[ωB97M-V/C-PCM//B3LYP-D4 with no outer waters] reaction of [Cr(H2O)6]³⁺ with HO2⁻ in water to give [Cr(HO2)(H2O)5]²⁺ and H2O, ligand, in any protonation state: peroxide (remark: the same calculation in ωB97M-V/SMD missed its lab check): binding constant expressed as log10 K at 25 °C = 34.1
[HSE06] interstitial nitrogen in a monoclinic ZrO2(010) stack between TiN(001) electrodes, enriched by 5.5 O per nm², interface 1, 0.7 Å from the electrode's surface plane, 9.2×10¹³ /cm² (remark: one site in one model): number of electrons transferred from the defect to the electrode (Bader) = -0.96, QTAIM atomic charge of N = -1.01 e
[rev-vdW-DF2] Au(111) (clean surface), ordered monolayer of the phosphonic acid C12H27O3P (R-PO(OH)2 → RPO3H* + ½ H2, R = dodecyl), coverage 4.58 molecules nm⁻², 1 per surface cell (remark: this kind of calculation missed its lab check; such tilts were far too large; without the herringbone reconstruction): off-normal tilt of the molecular chains = 39 °
[r²SCAN+rVV10] clean NiO(100) surface, etch step CHF3(g) → CHF2 (near the surface, with no covalent bond to it) + F (on 1 Ni) (CHF3 breaking its C-F bond), 1.38 nm² supercell (remark: not checked against measurements; its electronic state is in doubt; no Hubbard U): intrinsic barrier from the adsorbed state = 2.44 eV, transition-state energy relative to the separated reactants = 2.00 eV, backward reaction barrier = 0.33 eV, overall activation energy, taken as the largest climb from any state to a later one = 2.44 eV
[ωB97X-D3(BJ)] activated complex through which CH3OH oxidatively adds to RhCl(PF3)2 in the gas phase to yield RhH(CH3O)Cl(PF3)2, S = 0 pathway: length of the breaking O–H bond = 1.60 angstrom, O-H Mayer bond order (breaking bond) = 0.25, Rh-O distance (forming bond) = 2.02 angstrom, Rh–O Mayer bond order (forming bond) = 0.56, Rh-H distance (forming bond) = 1.54 angstrom, Rh–H Mayer bond order (forming bond) = 0.72
[PBEsol] wurtzite AlN doped with 16.7% La on the cation sites, (0001)-oriented film at -1% biaxial strain, single Al40La8N48 special quasirandom structure, monodomain (remark: the same calculation in r2SCAN+rVV10 missed its lab check): effective piezoelectric coefficient d33,f of a clamped film along the film normal = 3.90 pm/V
[ωB97M-V//ωB97X-D3(BJ)] gas-phase dissociative ionization e⁻ + ZnMe(SiH3) → ZnMe⁺ + SiH3 + 2 e⁻ (remark: not checked against measurements): thermodynamic energy threshold E_thr at 0 K = 10.28 eV
[PBEsol (partly with r²SCAN force constants) + T-matrix and Boltzmann transport] α-Al2O3 [R-3c], In on Al's site, neutral, 1e20 defects/cm³, 300 K, relaxation-time approximation (remark: the same calculation in r2SCAN missed its lab check): frequency up to which the spectral thermal conductivity integrates to 50% of κ_lat = 5.0 THz, phonon MFP at 50% thermal conductivity accumulation = 36 nm
[binary-encounter-Bethe (BEB) theory on Hartree-Fock orbitals with an ωB97M-V threshold] gaseous In(NCO)2, name: bis(isocyanato)indium (remark: not checked against measurements): total electron-impact ionization cross section at 70 eV = 11.2 Å², total electron-impact ionization cross section at 100 eV = 11.5 Å², total electron-impact ionization cross section at 200 eV = 9.96 Å², total electron-impact ionization cross section at 500 eV = 6.31 Å², total electron-impact ionization cross section at 1000 eV = 3.96 Å²
[rev-vdW-DF2] the reaction CCO* → C2* + O* on Rh(111) precovered with 7.9 O per nm², 1.01 nm² cell (remark: not checked against measurements; the layer rearranges into a higher form than its reference, and a lower one may exist; the search may have missed a lower arrangement of the layer): surface reaction energy ΔE, each adsorbate in its own cell = 2.78 eV
[PBEsol ΔSCF on r²SCAN+rVV10 geometries] am-InGaZnO4 with a surface OH concentration of 6.9 per nm², C atom (bonded to 3 H and N; C-N 1.47 Å; one of 5 alike) of intact adsorbed ZrCp(NMe2)3, coverage 0.86 × 10¹⁴ cm⁻² (remark: not checked against measurements; one small patch, and a learned potential made the glass; the surface is metastable, as it has a lower form; at best metastable, as a reacted form is lower): ΔE_B(C 1s) vs. gas-phase CpZr[N(CH3)2]3 (C bonded to 3 H and N) = -0.50 eV
[RPBE//rev-vdW-DF2] reaction MoO(PhEt)* → MoO* + PhEt* on Mo(111), PhEt: ethylbenzene (remark: this method puts whole depositions too far uphill): surface reaction energy ΔE, each adsorbate in its own cell = 0.34 eV
[HSE06] monoclinic HfO2 [P21/c], interstitial B, charge -2, spin 1/2, about C1 symmetry, nucleus: O with 3 Hf at 2.02 to 2.13 Å, 2.68 Å from the atom with the most spin (remark: this charge is never the stable one): isotropic ¹⁷O hyperfine constant A_iso = -13.2 MHz, uniaxial hyperfine constant b of the oxygen-17 nucleus (A∥ = a + 2b) = -4.57 MHz, ¹⁷O C_Q = 1.01 MHz, EFG asymmetry (V_xx − V_yy)/V_zz = 0.87, Voronoi spin population of the atom = 0.033 electrons, spin-up minus spin-down s occupation in the atom's PAW sphere = 0.002 electrons
[LAK on r²SCAN geometries] amorphous In-Ga-Zn-O (In:Ga:Zn = 1:2:1), Zn atom (bonded to 5 O; to 4 O without the defect; 3.62 Å from the defect) at an O vacancy holding one H (charge +1; as H on metal; the missing O was bonded to 1 In, 1 Ga and 1 Zn; nearest metals Ga at 1.8 Å, In at 2.1 Å, Zn at 2.5 Å, Ga at 2.8 Å and Zn at 3.4 Å) (remark: such values missed their lab check; a learned potential made the glass): ⁶⁷Zn quadrupole coupling C_Q (eQV_zz/h) = -12.2 MHz
[RPBE//rev-vdW-DF2] layer of N adatoms on tetragonal MoSi2(110) with Mo/Si termination, supercell area of 1.25 nm² (remark: not checked against measurements; the surface itself rearranges): mean energy of formation per adsorbate from N2(g) at 5.6 per nm² = -0.27 eV, mean energy of formation per adsorbate from N2(g) at 8.0 per nm² = -0.09 eV
[r²SCAN] wurtzite GaN doped with 16.7% La on the cation sites, (0001) film, ε_xx = ε_yy = -2%, single SQS cell (Ga40La8N48), lowest unconstrained switching pathway found, 48 f.u. switched (remark: not checked against measurements): ferroelectric switching barrier = 67.8 meV per formula unit